Computed values

At the r2SCAN level, interstitial Sc in SrNb4O6 (P4/mmm) (remark: with one Nb atom pushed out of its site) shows a partial atomic volume of a single added Sc atom of 9.3 Å3.